DFT results

HfNbC₂ (#166) | DFT (PBE) | formation energy: -0.83 eV per atom
Hg₂PI (#156) | DFT (LDA) | formation energy: -0.21 eV per atom